{"formula": "CH3OH* dissociation to CH2OH* and H* on the Ir(211) surface with 1.6 preadsorbed EtCp ligands per nm²", "case": "1.82 nm² cell", "xc": "r2SCAN+rVV10//rev-vdW-DF2", "remark": "not checked against measurements", "reaction energy (each species adsorbed separately) [eV]": -0.86}
{"formula": "EtSH adsorbed on Ge(110), with one H on each top Ge atom", "case": "coverage 0.74 per nm², intact", "xc": "r2SCAN+rVV10", "remark": "not checked against measurements", "adsorption energy (negative if bound) [eV]": -0.29}
{"formula": "SiO2 on 4H-SiC(0001) and (000-1)", "case": "O vacancy (charge +2; 2.5 Å into the amorphous SiO2 from the interface at the C face (000-1) of 4H-SiC; nearest its centre are Si at 2.1 Å, O at 2.2 Å and O at 2.6 Å) in a stack", "xc": "PBEsol on HSE06 geometries", "remark": "atoms' shifts narrowly missed their lab check; one small model of the interface; atoms move off their sites", "initial-state O 1s binding-energy shift caused by the defect (one atom 3.0 Å from the defect's centre) [eV]": 1.99, "initial-state O 1s binding-energy shift caused by the defect (one atom 3.1 Å from the defect's centre) [eV]": 0.97, "initial-state O 1s binding-energy shift caused by the defect (one atom 3.2 Å from the defect's centre) [eV]": 0.82, "initial-state C 1s binding-energy shift caused by the defect (one atom 3.2 Å from the defect's centre) [eV]": 1.27, "initial-state Si 2p binding-energy shift caused by the defect (one atom 3.3 Å from the defect's centre) [eV]": 0.90, "initial-state O 1s binding-energy shift caused by the defect (one atom 3.3 Å from the defect's centre) [eV]": 1.42}
{"formula": "reaction NiCp(NO)* → Ni(NO)* + (Cp)* on Ni-terminated δ-Ni2Si(100) (axes b < a < c) precovered with 2.9 N(CH3)2 per nm²", "case": "1.05 nm² cell", "xc": "rev-vdW-DF2", "remark": "this method missed its lab check on clean surfaces' barriers; the layer rearranges into a higher form than its reference, and a lower one may exist; an adsorbate's ring lies on the surface, and has nearly left its metal; the barrier may be too high, as the path starts above the reactants' lowest state; a lower path, on which other bonds change too, may exist", "activation barrier from the adsorbed reactant [eV]": 1.41}
{"formula": "Rh", "sg": "Fm-3m", "case": "Ca migration by the vacancy mechanism, on Rh's site, paired with a vacancy of Rh", "xc": "r2SCAN", "Bader charge of Ca (at the transition state) [e]": 1.23, "magnetic moment of Ca (at the transition state) [μB]": 0, "relaxation volume (at the transition state) [Å³]": 5.8, "shortest Ca-Rh distance (at the transition state) [Å]": 2.66}
{"formula": "all-amorphous Al2O3-on-In3GaZn2O8 stack", "case": "Al atom (bonded to 4 O at 1.73 to 1.85 Å; 2.1 Å from the defect's centre; 5.1 Å into the amorphous Al2O3 from the interface) at an O vacancy (charge +2; 5.2 Å into the amorphous Al2O3 from the interface) in a stack", "xc": "HSE06 ΔSCF", "remark": "atoms' shifts narrowly missed their lab check; one small model of the interface; includes a wider rearrangement of the stack; the frozen core made Al's shifts 12% off in test molecules; not converged with the cell's size", "core-level Al 2p binding-energy shift (relative to the mean line inside the amorphous Al2O3 without the defect) [eV]": 0.64}
{"formula": "a-InGaZnO (In:Ga:Zn = 2:1:2)", "case": "In atom (bonded to 5 O at 2.08 to 2.27 Å), defect-free, quenched sample 7", "xc": "r2SCAN with semicore states", "remark": "such values missed their lab check, which had only other elements; a learned potential made the glass", "quadrupole coupling C_Q of ¹¹⁵In [MHz]": 130}
{"formula": "Ru(chd)(CO)3 adsorbed on Ru(10-15) precovered with 5.9 O per nm²", "case": "1.69 nm² cell, chd: 1,3-cyclohexadiene", "xc": "r2SCAN+rVV10//rev-vdW-DF2", "remark": "the same calculation in rev-vdW-DF2 missed its lab check on clean surfaces; a ligand is bound by another atom than usual; the layer rearranges into a higher form than its reference, and a lower one may exist; an adsorbed state may be short-lived; it may split as it lands; the search may have missed a lower arrangement of the layer; it binds differently on the clean surface", "change in adsorption energy from the clean surface (positive if weaker) [eV]": 2.04}
{"formula": "ZrHfO4", "sg": "No. 4", "case": "substitutional gadolinium on the hafnium site, an ordered alloy", "xc": "r2SCAN with HSE06 band edges + a polaron self-interaction correction", "remark": "the carriers may be the host's own; a charge may not be stable; the host's gap may be too narrow; the carriers probably lie mostly on the host's atoms; this method missed its lab check; 4f levels left out", "transition level above valence band (+1/0) [eV]": 0.60, "transition level below conduction band (+1/0) [eV]": 5.10}
{"formula": "monoclinic HfO2", "sg": "No. 14", "case": "scandium-vacancy pair (Sc_{Hf}–V_{O}), in its lowest form at each charge", "xc": "HSE06", "remark": "the supercell may bias an open shell's anisotropy; not checked against measurements", "change in formation energy at a hydrostatic volume change of -1.5% (charge 0) [meV]": -29, "change in formation energy at a hydrostatic volume change of +1.5% (charge 0) [meV]": 31, "change in formation energy at -2% biaxial strain in the (001) plane (charge 0) [meV]": -75, "change in formation energy at +2% biaxial strain in the (001) plane (charge 0) [meV]": 15, "change in formation energy at -1% strain under uniaxial stress along [100] (charge 0) [meV]": 1, "change in formation energy at +1% strain under uniaxial stress along [100] (charge 0) [meV]": -3}
{"formula": "reaction [Ca(C2H3O2)(H2O)6]⁺ ⇌ [Ca(C2H3O2)(OH)(H2O)4] + H2O + H⁺ in aqueous solution", "case": "ligand, in any protonation state: acetate", "xc": "ωB97M-V/SMD//B3LYP-D4 with no outer waters and a literature proton hydration energy", "remark": "this method missed its lab check; the method's mean absolute error on like measurements is 4.1 log units", "pKa at 25 °C": 15.4, "standard Gibbs energy of reaction at 25 °C [kJ/mol]": 87.8}
{"formula": "amorphous Ga-Zn oxide (Ga:Zn = 2:1)", "case": "O atom (neighbours Ga at 1.81 Å (which has 4 O), Ga at 1.81 Å (4 O); 2.63 Å from the defect) at an O vacancy with one H 3.4 Å away (charge +1; as H on metal; the missing O was bonded to 2 Ga and 1 Zn; the metals nearest to the vacant site are Ga at 1.7 Å, Ga at 2.0 Å, Zn at 2.1 Å, Ga at 3.3 Å and Zn at 3.4 Å)", "xc": "HSE06 on r2SCAN geometries", "remark": "such values missed their lab check; a learned potential made the glass; the sign means little, as η is near 1", "quadrupole coupling C_Q of ¹⁷O [MHz]": -5.24, "field-gradient asymmetry η": 0.93}